DFT results

r2SCAN+rVV10 gives MnCuF4 in P-1, no. 2 (species: H2O) an energy liberated on incorporation of H2O of 0.82 eV per molecule and a relative mass taken up as H2O in the first step of 18.5 %.

DFT-r2SCAN predicts that UB2O6 in C2/c, no. 15 has a ρ of 5.03 g/cm3, a ΔE vs. competing phases of -25 meV/atom and a cohesive energy (E_coh) of 6.75 eV atom⁻¹. As measured, it has a density of 5.1 g/cm³ (calculated from X-ray cell, X-ray diffraction).

DFT-PBE gives Sc2Zn3In in R-3m a formation energy from the elements of -0.3 eV atom⁻¹.

DFT-HSE06 gives RuP3 in P-1 a theoretical smallest direct gap of 2.09 eV.